First-principles data

- elementary step AlH(CH3)2* + * → Al(CH3)2* + H* on Al3Ta(110) with Al termination: rev-vdW-DF2 Al-H distance in the transition state (breaking bond) 2.29 Å, magnitude of the transition state's imaginary frequency (rigid slab) 127 cm-1, net Bader charge on the adsorbate in the transition state -0.69 e, zero-point correction to the forward barrier -0.09 eV
- reaction AlH(dmap)* → Al(dmap)* + H* on Al/Ni-terminated NiAl(110), dmap: 1-dimethylamino-2-propoxide: rev-vdW-DF2 Al-H distance in the transition state (breaking bond) 2.55 Å, magnitude of the transition state's imaginary frequency (rigid slab) 287 cm-1, net Bader charge on the adsorbate in the transition state 0.60 e, zero-point correction to the forward barrier -0.06 eV
- elementary step AlH3Br* + * → AlH2Br* + H* on Al3Ti(110) with Al termination: rev-vdW-DF2 Al-H distance in the transition state (breaking bond) 2.17 Å, magnitude of the transition state's imaginary frequency (rigid slab) 161 cm-1, net Bader charge on the adsorbate in the transition state -1.72 e, zero-point correction to the forward barrier -0.05 eV